At the GGA-PBEsol level, CuPt-ordered InP0.5As0.5 (remark: without LO-TO splitting) shows a highest-frequency Γ mode without LO–TO splitting of 304 cm⁻¹.
According to r²SCAN, CaCdSi2O6 (space group C2/c) has a mean bond length between the Cd site and its 6 nearest neighbours of 2.273 Å.
According to GGA-PBEsol, a 2D slab of tungsten ditelluride (+0.8% in-plane uniaxial strain perpendicular to the shortest lattice vector) (remark: without LO-TO splitting) has a highest-frequency Γ mode without LO–TO splitting of 248 cm⁻¹.
At the MS2 level, ordered Ga0.5Al0.5N (space group P3m1, No. 156) shows a calculated bandgap energy of 2.62 eV.
According to GGA-PBE, rock-salt barium selenide (space group Fm-3m, No. 225) (under biaxial strain of +1.5% in the (001) plane, other dimensions fixed) has a strain energy of 4.128 meV/atom and a mean biaxial stress (tension positive) of 1.282 GPa.
At the GGA-PBE level, Hf2ZrSiO8 (space group Pmm2, No. 25) shows an atomic volume of 10.9 A^3/atom.
At the r²SCAN level, a 2D slab of Y2Te2S (remark: doubtful: it includes the strain energy of another functional's geometry) shows an E_form of -1.79 eV atom⁻¹.
At the GGA-PBE level, cubic SrVO3 (space group Pm-3m, No. 221) (spin-unpolarized) shows a DOS near EF (about ±0.4 eV) of 0.343 states/eV per atom and an energy difference E − EFM (reference initialized as FM) of 9.12 meV per V atom.
According to GGA-PBE, WMo2 (space group P-3m1, No. 164) (uniaxially strained by +2.4% along [0001], zero transverse strain) has a DOS near EF (about ±0.2 eV) of 0.555 states/eV per atom and a mean carrier speed at the Fermi energy of 7.548 10⁵ m/s.
According to PBE+D3(BJ), HfPtS4 (space group P2/m, No. 10) (uniaxial [001] strain of -3%) has a distance from Pt to its farthest first-shell neighbor of 2.433 Å and an average Poisson strain of 0.653 %.
At the MS2 level, spinel germanium nitride (remark: doubtful: it includes the strain energy of another functional's geometry) shows a total energy with respect to the P63/m structure of 111.6 meV/atom.
According to PW91, silicon-XII has an energy relative to the lonsdaleite phase of 155.4 meV/atom.
At the GGA-PBE level, Y5InN6 (space group C2/m, No. 12) shows a calculated minimum vertical band gap of 1.140 eV.
At the HSE level, ordered Ba0.5Sr0.5Hf0.5Zr0.5O3 (space group Pmmm, No. 47) shows a calculated bandgap energy of 4.90 eV.
According to GGA-PBE, wurtzite AlN (space group P63mc) has a lowest zone-center optical phonon frequency (negative if imaginary) of 239.1 cm⁻¹.
At the SevenNet-l3i5 (machine-learned potential) level, W3FeB8 (space group P3m1) (remark: without LO-TO splitting) shows a highest-frequency Γ mode without LO–TO splitting of 947 cm⁻¹.
According to SevenNet-l3i5+D3(BJ) (machine-learned potential), ordered Cs0.5Rb2.5AuGe4 (space group Pmm2, No. 25) (under biaxial strain of -2.4% in the (001) plane, other dimensions fixed) has a strain energy of 3.814 meV/atom and a mean biaxial stress (tension positive) of -0.841 GPa.
According to Tersoff (force field), ordered Ge0.25Si0.75 (space group R3m, No. 160) (biaxially strained by +0.75% in the (0001) plane) has a strain energy of 1.487 meV/atom and a mean biaxial stress (tension positive) of 1.524 GPa.
According to CHGNet 0.3.0 (machine-learned potential), lithium hexafluorozirconate (space group P-31m, No. 162) (biaxially strained by +1% in the (0001) plane) has a strain energy of 0.578 meV/atom and a mean biaxial stress (tension positive) of 0.741 GPa.
According to rVV10, CuSnO2 (space group P4mm, No. 99) has a compression modulus of 40 GPa.
According to PET-OMAD-S (machine-learned potential), Y5Ni2Bi (space group I4/mcm) (+2.4% biaxial strain in the (001) plane, other dimensions held) has a strain energy of 11.05 meV/atom and a mean biaxial stress (tension positive) of 2.873 GPa.
According to r²SCAN, ordered Sn0.5Ge0.5O2 (space group Cmmm, No. 65) has a calculated minimum vertical band gap of 1.768 eV.
According to GGA-PBE, In2BAs3 (space group P3m1) (+3% biaxial strain in the (0001) plane) has a DOS near EF (about ±0.2 eV) of 0.072 states/eV per atom, a strain energy of 13.60 meV/atom and a mean biaxial stress (tension positive) of 2.901 GPa.
At the GGA-PBE level, ZrTeO4F2 (space group Pmmm, No. 47) shows a crystallographic density Dx of 4.042 g/cm³, a mean nearest-neighbour (NN) spacing of 1.956 Å, a lattice constant a of 3.931 Å, a b-axis lattice constant of 4.233 Å, a c-axis length of 7.921 Å and a mean bond length between the Te site and its 6 nearest neighbours of 1.974 Å.
At the GGA-PBEsol level, InGa2AlO6 (space group Cm) (+3% uniaxial strain along [010]) shows an electron band mass of 0.25 m_e.
At the GGA-PBE level, Sc5InN6 (space group P2/m, No. 10) (uniaxial [010] strain of +1%) shows a direction-averaged hole mass mh (harmonic mean) of 0.457 m_e, a strain energy of 1.256 meV/atom and a tension-positive uniaxial stress of 3.437 GPa.
According to GGA-PBEsol, ordered Ge0.5Si0.5O2 (space group P63, No. 173) (uniaxial [0001] strain of +3%) has a direction-averaged hole mass mh (harmonic mean) of 2.088 m_e, a strain energy of 8.149 meV/atom and a tension-positive uniaxial stress of 5.402 GPa.
According to GGA-PBEsol, ordered Hf0.5Zr0.5Ge0.5Si0.5O4 (space group I-4, No. 82) (uniaxial [001] strain of -1.6%) has an atomic volume of 9.9 A^3/atom.
At the PBE+D3(BJ) level, ordered AlSe0.25S0.75 (space group P3m1, No. 156) shows a lowest zone-center optical phonon frequency (negative if imaginary) of 26.19 cm⁻¹, a mean high-frequency relative permittivity of 6.179, a zero-frequency electronic refractive index (directional average) of 2.486 and a birefringence (ne − no) of -0.339.
According to HSE06@PBE, ordered Ga0.75Al0.25N (space group Cm, No. 8) (under biaxial strain of -3% in the (010) plane, other dimensions fixed) has a calculated bandgap energy of 3.96 eV. As measured, Ga0.75Al0.25N (alloy) has an optical gap of 4.2 eV (film, nanostructure, 10 K, approximate absorption edge, waveguide layer in GaN quantum dot heterostructure, photoluminescence excitation).
According to LDA, β-Si3N4 (space group P63/m) (+1% biaxial strain in the (11-20) plane) has an electron band mass of 0.49 m_e. As measured, Si3N4 (amorphous) has an electron mass of 0.5 m_e (film, approximate value).
At the GGA-PBE level, ZnGeCl6 (space group R-3) (on the lattice of ZnSnCl6) shows an electron band mass of 0.58 m_e.